Sc adatom on the Al/Sc-terminated L1_2-Al3Sc(211) surface, ideal cut, lowest-energy termination by r²SCAN (remark: this method missed its lab check on pure metals' adatoms; uses lower magnetic states in which it wasn't relaxed) → Em∥, migration barrier in the [01-1] direction 0.18 eV, ΔEf + ΔEm for diffusive transport along [01-1], stoichiometric crystal at 300 °C 1.57 eV
tetragonal vanadium trialuminide (Al3V) (space group I4/mmm), vanadium self-interstitial, D022 structure by RPBE (remark: the same calculation in r2SCAN missed its lab check on diffusion in compounds; a lower path may exist) → basal-plane migration energy 0.90 eV, activation energy for diffusion in the basal plane (formation + migration), stoichiometric crystal at 300 °C 5.66 eV, migration energy along the c axis 1.82 eV, Q∥c (formation plus migration), stoichiometric crystal at 300 °C 6.58 eV
diffusion of the W self-interstitial along the coincidence interface of tetragonal WSi2(110) with N-terminated TiN(111), matched at 4:9 surface cells, rotated by 0.2°, TiN strained by 1.2% and 0.4% by GGA-PBEsol (remark: the same calculation in r2SCAN missed its lab check; an idealized interface) → barrier height for diffusive migration along [-111] 2.60 eV, migration activation energy in-plane, at right angles to [-111] 2.60 eV
rhodium vacancy on the (100) face of fcc rhodium, ideal cut by GGA-PBEsol (remark: the same calculation in r2SCAN missed its lab check on pure metals' adatoms) → migration barrier 1.17 eV, activation energy of diffusion, formation plus migration 1.93 eV
cubic zirconium nitride (ZrN) (space group Fm-3m), vacancy-mediated Co diffusion, on Zr's site, paired with a vacancy of Zr by PBEsol on r2SCAN geometries (remark: not checked against measurements; activation energies built on it missed their lab check) → activation energy for migration in three dimensions 2.65 eV, highest transition-state energy among the impurity hops, referenced to the ground-state impurity–vacancy complex 0.49 eV
wurtzite GaN (space group P63mc), La migration by the vacancy mechanism, path: the lowest for long-range travel within one plane, on Ga's site, paired with a vacancy of Ga, charge -3 by GGA-PBEsol (remark: not checked against measurements) → migration barrier 2.61 eV
diffusion of the O self-interstitial along the (110) twin boundary in monoclinic ZrO2, charge -2 by GGA-PBEsol (remark: not checked against measurements; no finite-size charge correction; the two grains differ in potential) → barrier height for diffusive migration along [001] 0.49 eV, migration activation energy in-plane, at right angles to [001] 1.04 eV, excess migration barrier over bulk for the easiest direction 0.29 eV
Co adatom on Si-terminated fluorite CoSi2(311), ideal cut, lowest-energy termination by r²SCAN (remark: this method missed its lab check on pure metals' adatoms; its lowest form is Si vacancy plus Si adatom plus Co adatom; a lower path may exist; this ideal face wouldn't be stable in equilibrium) → migration barrier across [0-11] 1.82 eV, sum of formation and migration energies for diffusion across [0-11], stoichiometric composition at 300 °C 2.31 eV, relative saddle energy (path ⊥ [0-11], unreconstructed defect taken as zero) 1.77 eV
ruthenium (Ru), migration of the Cr_Ru–V_Ru pair, path: the lowest for long-range travel by r²SCAN → migration barrier 2.04 eV
monoclinic hafnia (space group P21/c), Pd diffusing interstitially, path: the lowest for long-range travel within one plane, charge 0 by GGA-PBEsol (remark: not checked against measurements) → migration barrier 2.56 eV, migration volume ΔVm = ∂Em/∂P 10.2 Å3, slope of migration energy vs. tensile biaxial strain in the (001) plane -137 meV/%, change in migration barrier per unit tensile strain, uniaxial stress along [100] -18 meV/%
4H-silicon carbide, Ga diffusing interstitially, path: the lowest for long-range travel within one plane, charge +1 by HSE (remark: not checked against measurements) → migration barrier 1.83 eV
cubic molybdenum (Mo) (space group Im-3m), Mo divacancy by RPBE (remark: the same calculation in r2SCAN missed its lab check on diffusion in compounds, but not in pure metals) → migration barrier 1.15 eV, activation energy of diffusion, formation plus migration 6.64 eV
beta-Ga2O3 (space group C2/m), Mg migration by the interstitial mechanism, path: the lowest for long-range travel along one line, charge +2 by r²SCAN (remark: not checked against measurements) → migration barrier 0.59 eV
titanium adatom on the silicon-terminated (010) face of C49-phase TiSi2, ideal cut, lowest-energy termination by r²SCAN (remark: this method missed its lab check on pure metals' adatoms; its lowest form is Si vacancy plus Ti on Si's site plus 2 × Si adatom; a lower path may exist; this ideal face wouldn't be stable in equilibrium) → Em∥, migration barrier in the [100] direction 0.86 eV, ΔEf + ΔEm for diffusive transport along [100], stoichiometric crystal at 300 °C 1.60 eV, transition-state energy relative to the unreconstructed defect for migration along [100] 0.17 eV, migration barrier across [100] 0.91 eV, sum of formation and migration energies for diffusion across [100], stoichiometric composition at 300 °C 1.65 eV, saddle-point energy for migration across [100] relative to the path's lowest metastable state 0.83 eV
cubic diamond (carbon), Ag diffusing interstitially, path: the lowest for long-range travel, charge 0 by GGA-PBEsol (remark: a change of spin could lower the barrier) → migration barrier 5.90 eV
diffusion of the Ru self-interstitial along the coincidence interface of RuAl(110) with Ti(0001), matched at 10:18 surface cells, rotated by 5.3°, Ti strained by -2.2% and -4.2% by RPBE (remark: the same calculation in r2SCAN missed its lab check; an idealized interface) → barrier height for diffusive migration along [001] 1.30 eV, barrier height for diffusive migration along [1-10] 1.30 eV, excess migration barrier over bulk for the easiest direction 1.24 eV, migration barrier in the easiest direction minus the bulk's, plus the segregation energy -2.81 eV